Computed values

crystal; case; functional; remark; σ(E_form) over void-adjacent sites (intact H2, q = 0) [eV]
molecule of H2 occupying an interstice of a low-density amorphous InGaZnO4 network (mass density 5.24 g/cm³); Fermi level at the conduction band minimum, against H2 gas; HSE06; "a learned potential made the glass; not checked against measurements"; 0.04